Calculated properties

CGe₃Si₂ (space group Cm, #8), under biaxial strain of +1% in the (001) plane | PET-OMat-S (machine-learned potential) | average volume per atom: 18.2 Å3/atom
Al₇As₂PSb₄ (space group R3m, #160), external pressure of 6 GPa | DFT (PBEsol) | directionally averaged hole effective mass (harmonic mean): 0.285 mₑ
Au₂InSn (space group Pmmn, #59), Pmmn before relaxation | DFT (PBEsol) | average volume per atom: 22.1 Å3/atom
ClEuF (space group P4/nmm, #129) | HSE06 hybrid DFT | net magnetic moment μ: 2.33 μB/atom
HgMg2S3 (space group P3m1) | HSE06 hybrid DFT | formation energy: -1.09 eV/atom
Sr3MoSe6 (space group C2/m) | r2SCAN meta-GGA | ρ_calc: 4.672 g/cc | average distance from each atom to its closest neighbor: 2.704 Å | unit cell dimension a: 13.75 Å | lattice parameter b: 6.296 Å | lattice constant c: 8.713 Å | conventional unit cell angle β: 128.3 deg
BiFS (space group P3m1, #156) | HSE06+D3 (remark: doubtful: it relaxed to a cell whose proportions differ from the given one's by over 8%) | computed minimum vertical band gap: 2.353 eV | median ħω of optical transitions: 5.976 eV
F₄MnZn (space group P2₁2₁2, #18) | DFT (PBEsol) | average volume per atom: 12.1 Å3/atom
Ag2Sb2MnSe6 (space group C2/m) | DFT (PBEsol) | formation energy: -0.22 eV/atom
MnCo4Pd4 (space group I4/mmm) | r2SCAN meta-GGA | density of states N(E) averaged over approximately EF ± 0.2 eV: 0.670 states/eV per atom | spin polarisation in the vicinity of the Fermi level: -55.88 % | Voigt–Reuss–Hill shear modulus: 61.46 GPa | Young's modulus (Voigt–Reuss–Hill average): 164.8 GPa | single-crystal elastic constant C11: 279.4 GPa | single-crystal elastic constant C12: 85.61 GPa
AuCaGaLa (space group P4/nmm, #129) | PET-OMat-S (machine-learned potential) | ΔE relative to the F4̄3m configuration: 44.92 meV atom⁻¹
GePPd₂Sr (space group I4mm, #107) | DFT (PBEsol) | average volume per atom: 18.3 Å3/atom
Fe₅MnPt₄ (space group P4/m, #83) | r2SCAN meta-GGA | density of states N(E) averaged over approximately EF ± 0.2 eV: 0.562 states/eV per atom | spin polarisation in the vicinity of the Fermi level: -52.17 % | maximum site-projected spin moment: 3.824 μB
MnCu2Ga (space group Fm-3m), started as I4/mmm | MACE-MPA-0 (machine-learned potential) | formation energy: -0.05 eV/atom
Li4Ga4Se7Te (space group P3m1) | rev-vdW-DF2 | formation energy: -0.52 eV/atom
BaMn₄O₆Sr (space group C2/m, #12) | PET-OMat-S (machine-learned potential) (remark: doubtful: it relaxed to a cell whose proportions differ from the given one's by over 8%) | Voigt–Reuss–Hill shear modulus: 29.78 GPa | Young's modulus (Voigt–Reuss–Hill average): 73.73 GPa | Poisson's ratio νH in the Hill approximation: 0.238 | longitudinal wave velocity of the polycrystalline aggregate: 4.227 km/s | aggregate shear-wave velocity VS: 2.478 km/s | Debye temperature from elastic constants: 328.6 K